Calculated properties

r2SCAN+D4 predicts that Rb<sub>3</sub>SeO<sub>4</sub>H [No. 215] has a hole conductivity effective mass (directional harmonic mean) of 1.001 m₀.
GAM predicts that InAlPSb [No. 17] has a hole conductivity effective mass (directional harmonic mean) of 0.123 m₀, a G<sub>VRH</sub> of 31.52 GPa, a Young's modulus E in the Hill approximation of 78.04 GPa, a ν<sub>VRH</sub> of 0.238 and a Vickers hardness H<sub>V</sub> from an empirical formula of 4.760 GPa.
mTASK predicts that BaInSiH [No. 156] has a hole conductivity effective mass (directional harmonic mean) of 0.138 m₀.
rVV10 predicts that CaPb2Br2Cl4 [Cm] (remark: doubtful) has a hole conductivity effective mass (directional harmonic mean) of 1.645 m₀.
LDA predicts that aluminum gallium nitride (Al<sub>2</sub>GaN<sub>3</sub>) [No. 164] (remark: doubtful) has a hole conductivity effective mass (directional harmonic mean) of 1.460 m₀.
r²SCAN predicts that magnesium cadmium zinc selenide (MgCd<sub>2</sub>ZnSe<sub>4</sub>) [No. 6] has a hole conductivity effective mass (directional harmonic mean) of 0.382 m₀.
mBJ predicts that half-Heusler TiIrAs [No. 216] has a hole conductivity effective mass (directional harmonic mean) of 0.459 m₀.
optB86b-vdW predicts that Tl2PbCl6 [P-3m1] (remark: doubtful: it relaxed to a cell whose proportions differ from the given one's by over 8%) has a hole conductivity effective mass (directional harmonic mean) of 1.591 m₀.
HSE06+D3(BJ) gives W<sub>2</sub>Mo<sub>2</sub>SeS<sub>7</sub> [No. 1] a hole conductivity effective mass (directional harmonic mean) of 0.590 m₀, a G<sub>VRH</sub> of 56.59 GPa, a Young's modulus E in the Hill approximation of 135.8 GPa, a highest Γ-point phonon frequency of the simulation cell of 478.6 cm⁻¹, a ΔE<sub>mix</sub> vs. Cm WMoSe<sub>4</sub> and Cm WMoS<sub>4</sub> of 2.067 meV/atom and a ν<sub>VRH</sub> of 0.200.
PBEsol predicts that barium strontium tin telluride (BaSrSn<sub>2</sub>Te<sub>4</sub>) [No. 10] has a hole conductivity effective mass (directional harmonic mean) of 0.285 m₀, a G<sub>VRH</sub> of 21.25 GPa, a Young's modulus E in the Hill approximation of 53.95 GPa, a ν<sub>VRH</sub> of 0.269 and a longitudinal wave speed c<sub>L</sub> in a polycrystal of 3.431 km s⁻¹.
HLE17 predicts that niobium cobalt silicide (NbCoSi) [No. 216] has a hole conductivity effective mass (directional harmonic mean) of 0.524 m₀.
r2SCAN+rVV10 predicts that lead zinc selenide (Pb<sub>3</sub>Zn<sub>2</sub>Se<sub>5</sub>) [No. 160] has a hole conductivity effective mass (directional harmonic mean) of 0.601 m₀.
r2SCAN+D3(BJ) gives Cu4ZrS4 [I-42m] a hole conductivity effective mass (directional harmonic mean) of 2.461 m₀.
PBEsol predicts that tin aluminum tantalum oxide (Sn<sub>2</sub>AlTaO<sub>6</sub>) [No. 148] has a hole conductivity effective mass (directional harmonic mean) of 0.424 m₀, a G<sub>VRH</sub> of 64.19 GPa, a Young's modulus E in the Hill approximation of 169.5 GPa, an elastic stiffness coefficient c<sub>11</sub> of 254.2 GPa and an elastic stiffness coefficient c<sub>12</sub> of 125.1 GPa.
r²SCAN predicts that lutetium scandium nitride (LuSc<sub>3</sub>N<sub>4</sub>) [No. 215] has a hole conductivity effective mass (directional harmonic mean) of 1.665 m₀.
TASK predicts that Sr<sub>2</sub>B<sub>2</sub>S<sub>5</sub> [No. 1] has a hole conductivity effective mass (directional harmonic mean) of 1.046 m₀.